Formula, Space group, System, Theory, Mean outward relaxation of the nearest neighbours around the defect [Å], Maximum host-atom displacement Δr_max [Å]
Ge4Si3, "Cm, #8", "V_Ge (q = 0) (site 6 of 8), 42-atom cell", GGA-PBEsol, -0.595, 2.161
Nb2InC MAX phase, -, "C_In (q = 0), 32-atom cell", GGA-PBE, -0.025, 0.103
B20 PtAl, P213, "neutral Al-on-Pt antisite, 32-atom cell", GGA-PBE, 0.125, 0.142
LaScAl2O6, "Imm2, #44", "V_Sc (q = 0), 40-atom cell", r2SCAN meta-GGA, 0.240, 0.328
Ta2NbN3, P-6, "neutral Ta vacancy (6-fold site), 36-atom cell", DFT-LDA, 0.070, 0.105
Cd3BeS2Se2, "Cmm2, #35", "Cd_Be (q = 0), 32-atom cell", r2SCAN meta-GGA, 0.356, 0.375
ordered Ge0.25Si0.75, "P3m1, #156", "V_Ge (q = 0) (site 3 of 4), 48-atom cell", r2SCAN meta-GGA, -0.577, 1.913
Rb2KTaO8, "I-42m, #121", "V_O (q = 0) (site 2 of 2), 24-atom cell", GGA-PBEsol, -0.967, 0.967
NbCu2, "Fd-3m, #227", "V_Cu (q = 0), 24-atom cell", GGA-PBEsol, -0.126, 0.145
ordered In0.5Al0.5As0.5Sb0.5, "Pmm2, #25", "V_Sb (q = 0), 32-atom cell", GGA-PBE, -0.251, 0.647
In3Ga4As3Sb4, "Cm, #8", "In_As (q = 0) (next to 4 Ga), 42-atom cell", GGA-PBE, 0.106, 0.157
rutile VO2, P42/mnm, "neutral O vacancy, 24-atom cell", GGA-PBEsol, 0.326, 0.385